At the LAK with a full core hole on r2SCAN geometries level, an O atom (neighbours Ga at 1.86 Å (which has 4 O), Ga at 1.90 Å (5 O), In at 2.28 Å (6 O), In at 2.45 Å (6 O)) in amorphous In-Ga oxide (In:Ga = 2:1) (defect-free, quenched sample 2, 1 eV broadening, energy scale calibrated to ZnO's measured peak) (remark: such values missed their lab check; a learned potential made the glass) shows an onset of the O K-edge absorption (where the cross-section reaches 0.25 Mb) of 532.52 eV, a centroid of the O K-edge absorption (over 528 to 548 eV) of 538.58 eV, a peak energy of the O K-edge absorption (1st of 2 peaks) of 534.8 eV and a peak energy of the O K-edge absorption (2nd of 2 peaks) of 538.6 eV. According to r2SCAN with a full core hole, an O atom (neighbours Ga at 1.90 Å (which has 4 O), Ga at 2.02 Å (5 O), Zn at 2.06 Å (4 O), Zn at 2.12 Å (4 O); 3.36 Å from the defect) at an O vacancy (charge +2; the missing O was bonded to 1 Ga and 2 Zn; nearest metals Zn at 1.8 Å, Zn at 1.8 Å, Ga at 2.9 Å, Zn at 3.1 Å and Zn at 3.5 Å) in a-GaZnO (Ga:Zn = 1:5) (1 eV broadening, energy scale calibrated to ZnO's measured peak) (remark: such values missed their lab check; a learned potential made the glass) has an onset of the O K-edge absorption (where the cross-section reaches 0.25 Mb) of 532.16 eV, a centroid of the O K-edge absorption (over 528 to 548 eV) of 538.57 eV, a peak energy of the O K-edge absorption (1st of 3 peaks) of 533.8 eV, a peak energy of the O K-edge absorption (2nd of 3 peaks) of 536.9 eV and a peak energy of the O K-edge absorption (3rd of 3 peaks) of 539.3 eV. At the LAK with a full core hole on r2SCAN geometries level, an O atom (neighbours Ga at 1.81 Å (which has 4 O), Ga at 1.83 Å (4 O), In at 2.18 Å (6 O)) in amorphous InGaZnO4 of low density (5.53 g/cm³) (defect-free, quenched sample 5, 1 eV broadening, energy scale calibrated to ZnO's measured peak) (remark: such values missed their lab check; a learned potential made the glass) shows an onset of the O K-edge absorption (where the cross-section reaches 0.25 Mb) of 532.35 eV, a centroid of the O K-edge absorption (over 528 to 548 eV) of 538.75 eV, a peak energy of the O K-edge absorption (1st of 3 peaks) of 534.1 eV, a peak energy of the O K-edge absorption (2nd of 3 peaks) of 536.6 eV and a peak energy of the O K-edge absorption (3rd of 3 peaks) of 545.1 eV. According to r2SCAN with a full core hole, an O atom (neighbours Zn at 1.92 Å (which has 4 O), In at 2.12 Å (6 O), Zn at 2.16 Å (5 O), In at 2.16 Å (5 O)) in a-In–Ga–Zn–O with cation ratio In:Ga:Zn = 5:1:6 (defect-free, quenched sample 7, 1 eV broadening, energy scale calibrated to ZnO's measured peak) (remark: such values missed their lab check; a learned potential made the glass) has an onset of the O K-edge absorption (where the cross-section reaches 0.25 Mb) of 531.59 eV, a centroid of the O K-edge absorption (over 528 to 548 eV) of 538.76 eV, a peak energy of the O K-edge absorption (1st of 3 peaks) of 533.3 eV, a peak energy of the O K-edge absorption (2nd of 3 peaks) of 538.9 eV and a peak energy of the O K-edge absorption (3rd of 3 peaks) of 544.6 eV. At the LAK with a full core hole on r2SCAN geometries level, an O atom (of a hydroxyl; neighbours Ga at 1.87 Å (which has 5 O), Zn at 2.05 Å (4 O); H at 1.022 Å; 1.02 Å from the defect) at interstitial H (charge +1; as a hydroxyl; nearest metals Ga at 2.4 Å, Ga at 2.5 Å, Zn at 2.6 Å, Zn at 2.7 Å and Ga at 2.9 Å) in a-In–Ga–Zn–O with cation ratio In:Ga:Zn = 1:3:6 (1 eV broadening, energy scale calibrated to ZnO's measured peak) (remark: such values missed their lab check; a learned potential made the glass) shows an onset of the O K-edge absorption (where the cross-section reaches 0.25 Mb) of 533.27 eV, a centroid of the O K-edge absorption (over 528 to 548 eV) of 539.92 eV, a peak energy of the O K-edge absorption (1st of 3 peaks) of 534.7 eV, a peak energy of the O K-edge absorption (2nd of 3 peaks) of 537.3 eV and a peak energy of the O K-edge absorption (3rd of 3 peaks) of 540.5 eV. At the LAK with a full core hole on r2SCAN geometries level, an O atom (neighbours Zn at 2.12 Å (which has 4 O), In at 2.15 Å (5 O), In at 2.15 Å (6 O), In at 2.18 Å (5 O)) in a-In–Ga–Zn–O with cation ratio In:Ga:Zn = 10:1:1 (defect-free, quenched sample 7, 1 eV broadening, energy scale calibrated to ZnO's measured peak) (remark: such values missed their lab check; a learned potential made the glass) shows an onset of the O K-edge absorption (where the cross-section reaches 0.25 Mb) of 531.60 eV, a centroid of the O K-edge absorption (over 528 to 548 eV) of 538.27 eV, a peak energy of the O K-edge absorption (1st of 3 peaks) of 533.2 eV, a peak energy of the O K-edge absorption (2nd of 3 peaks) of 538.0 eV and a peak energy of the O K-edge absorption (3rd of 3 peaks) of 546.3 eV. According to r2SCAN with half a core hole, an O atom (neighbours In at 2.03 Å (which has 7 O), In at 2.07 Å (6 O), In at 2.07 Å (6 O)) in amorphous In-Ga-Zn oxide (In:Ga:Zn = 3:2:1) (defect-free, quenched sample 4, 1 eV broadening, energy scale calibrated to ZnO's measured peak) (remark: such values missed their lab check; a learned potential made the glass) has an onset of the O K-edge absorption (where the cross-section reaches 0.25 Mb) of 531.26 eV, a centroid of the O K-edge absorption (over 528 to 548 eV) of 538.65 eV, a peak energy of the O K-edge absorption (1st of 3 peaks) of 532.9 eV, a peak energy of the O K-edge absorption (2nd of 3 peaks) of 539.3 eV and a peak energy of the O K-edge absorption (3rd of 3 peaks) of 544.3 eV. According to r2SCAN with half a core hole, a hydroxyl's O at interstitial H (charge +1) in a-GaZnO (Ga:Zn = 1:1) (remark: such values missed their lab check; a learned potential made the glass; some sites include a lasting rearrangement of the glass) has an onset of the O K-edge absorption (where the cross-section reaches 0.25 Mb, with 1 eV broadening, calibrated to ZnO's measured peak, mean over the 9 sites where it's bonded to 1 Ga and 2 Zn) of 533.98 eV, an onset of the O K-edge absorption (where the cross-section reaches 0.25 Mb, with 1 eV broadening, calibrated to ZnO's measured peak, mean over the 5 sites where it's bonded to 3 Zn) of 534.04 eV, a centroid of the O K-edge absorption (over 528 to 548 eV, with 1 eV broadening, calibrated to ZnO's measured peak, mean over 32 sites) of 540.30 eV, a centroid of the O K-edge absorption (over 528 to 548 eV, with 1 eV broadening, calibrated to ZnO's measured peak, lowest of 32 sites) of 539.84 eV, a centroid of the O K-edge absorption (over 528 to 548 eV, with 1 eV broadening, calibrated to ZnO's measured peak, highest of 32 sites) of 540.89 eV and a scatter (1σ) of the centroid of the O K-edge absorption (over 32 sites) of 0.27 eV. According to r2SCAN with a full core hole, an O atom (neighbours Ga at 1.82 Å (which has 4 O), Ga at 1.84 Å (4 O), Ga at 1.99 Å (5 O)) in a-GaZnO (Ga:Zn = 2:1) (defect-free, quenched sample 3, 1 eV broadening, energy scale calibrated to ZnO's measured peak) (remark: such values missed their lab check; a learned potential made the glass) has an onset of the O K-edge absorption (where the cross-section reaches 0.25 Mb) of 532.93 eV, a centroid of the O K-edge absorption (over 528 to 548 eV) of 538.98 eV, a peak energy of the O K-edge absorption (1st of 3 peaks) of 534.4 eV, a peak energy of the O K-edge absorption (2nd of 3 peaks) of 536.6 eV and a peak energy of the O K-edge absorption (3rd of 3 peaks) of 540.5 eV. At the LAK with a full core hole on r2SCAN geometries level, an O atom (neighbours Zn at 1.93 Å (which has 4 O), Zn at 1.93 Å (4 O), Zn at 1.93 Å (4 O)) in a-In–Ga–Zn–O with cation ratio In:Ga:Zn = 2:1:3 (defect-free, quenched sample 2, 1 eV broadening, energy scale calibrated to ZnO's measured peak) (remark: such values missed their lab check; a learned potential made the glass) shows an onset of the O K-edge absorption (where the cross-section reaches 0.25 Mb) of 531.54 eV, a centroid of the O K-edge absorption (over 528 to 548 eV) of 538.35 eV, a peak energy of the O K-edge absorption (1st of 2 peaks) of 536.7 eV and a peak energy of the O K-edge absorption (2nd of 2 peaks) of 540.3 eV. At the LAK with a full core hole on r2SCAN geometries level, an O atom (neighbours Ga at 1.83 Å (which has 5 O), Zn at 1.88 Å (4 O), Zn at 1.94 Å (4 O)) in amorphous Ga-Zn oxide (Ga:Zn = 1:2) (defect-free, quenched sample 6, 1 eV broadening, energy scale calibrated to ZnO's measured peak) (remark: such values missed their lab check; a learned potential made the glass) shows an onset of the O K-edge absorption (where the cross-section reaches 0.25 Mb) of 532.01 eV, a centroid of the O K-edge absorption (over 528 to 548 eV) of 538.80 eV, a peak energy of the O K-edge absorption (1st of 4 peaks) of 533.5 eV, a peak energy of the O K-edge absorption (2nd of 4 peaks) of 534.7 eV, a peak energy of the O K-edge absorption (3rd of 4 peaks) of 537.8 eV and a peak energy of the O K-edge absorption (4th of 4 peaks) of 544.8 eV. At the LAK with a full core hole on r2SCAN geometries level, a random O atom in amorphous In-Ga-Zn oxide (In:Ga:Zn = 2:1:2) (defect-free) (remark: such values missed their lab check; a learned potential made the glass) shows an onset of the O K-edge absorption (where the cross-section reaches 0.25 Mb, with 1 eV broadening, calibrated to ZnO's measured peak, mean over the 3 sites where it's bonded to 2 In and 2 Ga) of 532.25 eV, an onset of the O K-edge absorption (where the cross-section reaches 0.25 Mb, with 1 eV broadening, calibrated to ZnO's measured peak, mean over the 5 sites where it's bonded to 2 In, 1 Ga and 1 Zn) of 531.99 eV, an onset of the O K-edge absorption (where the cross-section reaches 0.25 Mb, with 1 eV broadening, calibrated to ZnO's measured peak, mean over the 8 sites where it's bonded to 2 In and 2 Zn) of 531.75 eV, an onset of the O K-edge absorption (where the cross-section reaches 0.25 Mb, with 1 eV broadening, calibrated to ZnO's measured peak, mean over the 7 sites where it's bonded to 3 In and 1 Zn) of 531.45 eV, an onset of the O K-edge absorption (where the cross-section reaches 0.25 Mb, with 1 eV broadening, calibrated to ZnO's measured peak, mean over the 6 sites where it's bonded to 1 In, 1 Ga and 1 Zn) of 531.94 eV and an onset of the O K-edge absorption (where the cross-section reaches 0.25 Mb, with 1 eV broadening, calibrated to ZnO's measured peak, mean over the 3 sites where it's bonded to 1 In, 1 Ga and 2 Zn) of 532.08 eV.